Simulation summary

## tetragonal Mg3ZnO4 [#123], -0.8% biaxial strain in the (001) plane
DFT (r2SCAN) results
energy relative to the unstrained cell: 1.368 meV/atom
mean in-plane stress, positive in tension: -2.763 GPa